{"compound": "the reaction CH3CH2CHCH2* → CH3CHCHCH2* + H* on Ru(0001)", "method": "r²SCAN+rVV10//rev-vdW-DF2", "remark": "the same calculation in rev-vdW-DF2 missed its lab check", "ETS − EIS, with the adsorbed reactant as initial state [eV]": 0.37, "Ea,app (from the gas-phase reactant) [eV]": -1.54}
{"compound": "F on O's site in amorphous InGaZnO4 (cooled at 270 K/ps)", "system": "mean over 3 sites with 1 In + 1 Ga + 2 Zn around the replaced O", "method": "HSE06", "remark": "a learned potential made the glass; not checked against measurements; some of its traps are shallow in r2SCAN, and may ionise in a larger cell", "(-/+) transition level below the conduction band [eV]": -0.66}
{"compound": "α-quartz silicon dioxide", "space_group": "P3_221, #154", "system": "substitutional Ag on the Si site, charge -2, spin 1/2, about C2 symmetry, nucleus: Si with 4 O at 1.59 to 1.62 Å, 6.23 Å from the atom with the most spin, mean of 2 alike", "method": "DD-PBE0 on HSE06 geometries", "net spin within the atom's Voronoi cell [electrons]": 0.000}
{"compound": "Mo(C6H6)2* dissociation to Mo(C6H6)* + C6H6* on C6H6-precovered Mo(110) (1.1 C6H6 nm⁻²)", "system": "1.75 nm² of surface per periodic cell", "method": "optB88-vdW//rev-vdW-DF2", "remark": "the same calculation in rev-vdW-DF2 missed its lab check on clean surfaces' barriers; the barrier may be too high, as the path starts above the reactants' lowest state; a lower path, on which other bonds change too, may exist; the path may rise further; only an estimate, as no saddle converged", "ETS − EIS, with the adsorbed reactant as initial state [eV]": 1.56}
{"compound": "gaseous SiH(vinyl)", "system": "name: hydrido(vinyl)silicon", "method": "B2GP-PLYP-D3(BJ)//ωB97X-D3(BJ)", "remark": "not checked against measurements", "vertical ionisation energy (VIE) [eV]": 8.56, "first adiabatic ionization energy [eV]": 8.09, "vertical electron affinity (VEA) [eV]": 0.81, "adiabatic EA [eV]": 0.92, "VDE of the anion [eV]": 0.94}
{"compound": "vitreous TiO2", "system": "reaction Ti-O + H2 → Ti-H + H-O of one molecule with one Ti-O bond, mean value for 3 representative bonds", "method": "r²SCAN+rVV10", "remark": "this method missed its lab check on reaction energies; a learned potential made the glass; the search is unsure in glasses with a metal; reducing the cations instead may be far more favourable; at some sites the attacked bond doesn't fully break; at some sites it includes a lasting rearrangement of the glass", "ΔE_rxn (vs. free molecule + empty glass, negative = favourable) [eV]": 1.56}
{"compound": "4-atom rhenium nucleus on the clean α-Al2O3(0001) surface", "system": "minimum-energy configuration found, non-reacted with the surface", "method": "r²SCAN+rVV10", "remark": "this method missed its lab check; the flat form isn't level", "binding energy per atom relative to isolated adatoms (positive = bound) [eV]": 2.85, "adatom detachment energy (one atom, final state an isolated adatom) [eV]": 4.11, "E/atom above the bulk metal [eV]": 3.41, "binding energy per atom relative to free atoms (positive = bound) [eV]": 4.55, "fragmentation energy, N → 2 + 2 atoms, both fragments adsorbed [eV]": 3.65}
{"compound": "gaseous WEtF5⁺", "system": "doublet, cation of: ethylpentafluorotungsten", "method": "ωB97X-D3(BJ)", "ZPE correction [eV]": 2.057}
{"compound": "missing O atom near the interface of amorphous SiO2 with amorphous InGaZnO4", "system": "0.8 Å into the amorphous InGaZnO4 from interface 1, total charge 0, reaction: among the atoms of the O vacancy + H2, a step that breaks Ga-H, In-O, In-O, In-Si and O-H and forms Ga-H, In-O, In-O and Si-H", "method": "HSE06", "remark": "one path at one site in one model; a more direct path may be much lower; not checked against measurements", "barrier for the forward reaction [eV]": 1.47, "reverse barrier [eV]": 1.67}
{"compound": "WN", "space_group": "Pm-3m", "system": "H trapped at a vacancy of W, H next to 3 W, host N displaced off the lattice sites, including the vacancy's formation, H taken from H2 gas, removed W referred to the pure element", "method": "RPBE on rescaled r²SCAN geometries", "remark": "not checked against measurements", "solution energy E_sol excluding zero-point energy [eV]": 3.33, "zero-point-corrected dissolution energy (zero-point term from r²SCAN) [eV]": 3.38}
{"compound": "bond scission of adsorbed WF5 that gives WF4* and F* on tungsten (110)", "method": "rev-vdW-DF2", "remark": "this method missed its lab check; the saddle is mainly another motion than the bond's breaking", "ETS − EIS, with the adsorbed reactant as initial state [eV]": 0.29}
{"compound": "amorphous carbon-doped silicon oxide (SiCOH) with a methyl/Si molar ratio of one third (represented by Si30C10O55H30)", "system": "reaction Si-O + HCl → Si-Cl + H-O of one molecule with one Si-O bond, bond with min. ETS among those tested", "method": "r²SCAN on r²SCAN+rVV10 geometries", "remark": "barely checked against measurements; the glass is a bond-switching model; probably about 0.2 eV too low, to judge by coupled cluster on molecules", "activation energy relative to the molecule's lowest-energy state next to the bond [eV]": 1.21}
{"compound": "indium(III) nitride (InN)", "system": "substitutional H on the N site", "method": "HSE06", "dNN(H–In) at q = +2 [Å]": 2.25, "off-center displacement of H (charge state +2) [Å]": 0.09}
{"compound": "TaF5 adsorbed on Si(111), with one H on each top Si atom", "system": "coverage 0.87 per nm², intact", "method": "HSE06-D3//r²SCAN+rVV10", "remark": "not checked against measurements; counts from the monomer, though the vapour can be largely dimers", "electronic adsorption energy ΔE_ads, exothermic negative [eV]": -0.54}
{"compound": "Co(tmeda)Cl adsorbed on Co/Si-terminated CoSi(100) precovered with 15.4 Si per nm²", "system": "1.56 nm² cell, tmeda: tetramethylethylenediamine", "method": "optB88-vdW//rev-vdW-DF2", "remark": "the same calculation in rev-vdW-DF2 missed its lab check on clean surfaces; the surface itself rearranges; an adsorbed state may be short-lived; the layer is metastable; it binds differently on the clean surface", "adsorption energy relative to that on the clean surface (positive = destabilized) [eV]": 0.29}
{"compound": "(100)-oriented β-ZrF4 surface", "system": "reaction Zr* + 4 F* + 2 H2(g) → Zr vacancy + ZrH2F2(g) + 2 HF(g) at a top Zr atom (originally bonded to 6 F), simulation cell with a 1.54 nm² cross-section parallel to the surface", "method": "ωB97M-V//r²SCAN+rVV10", "remark": "r2SCAN+rVV10 missed its lab check on which materials etch", "overall reaction energy per removed atom [eV]": 7.85}